Simulation summary

Q: What does r2SCAN+rVV10 give for I-42d ZnGeP2(101) on I-42d CuGaS2(101), fit 2?
A: The interface dipole barrier is -0.31 eV.